- tetragonal Ag₁₂CuIn₃ (No. 123), neutral silver vacancy defect (Vac_Ag) (site 2 of 5), 32-site supercell: DFT-HSE06 density of states within about 0.4 eV of the Fermi level 0.275 states/eV per atom
- monoclinic Pt₇Ni₅ (No. 10): DFT-HSE06 (remark: doubtful: the cells may be in different spin or electronic states, so their differences needn't come from the stated change) density of states within about 0.4 eV of the Fermi level 0.425 states/eV per atom, spin polarisation near the Fermi level -18.96 %, largest spin moment on one atom 1.325 μB
- rhombohedral Sc₄Pd₂NiZn (No. 166), neutral nickel vacancy defect (Vac_Ni), 32-site supercell: DFT-PBEsol density of states within about 0.4 eV of the Fermi level 0.778 states/eV per atom
- hcp cobalt metal: DFT-PBEsol (remark: doubtful) density of states within about 0.4 eV of the Fermi level 1.015 states/eV per atom
- hexagonal SrAg₃Ga₂ (No. 191): r2SCAN+D4 density of states within about 0.4 eV of the Fermi level 0.427 states/eV per atom
- Au3SnBiSb (Cmcm): HISS density of states within about 0.4 eV of the Fermi level 0.324 states/eV per atom
- Nb3AuN (R-3m): DFT-PBEsol density of states within about 0.4 eV of the Fermi level 0.739 states/eV per atom
- hexagonal Sc₂Co₃Pt (No. 194): DFT-HSE06 density of states within about 0.4 eV of the Fermi level 0.406 states/eV per atom, spin polarisation near the Fermi level -17.64 %, largest spin moment on one atom 1.862 μB